DFT results

GeBi2SeTe3 (Imm2); PBEsol; V/N: 31.7 Å³ per atom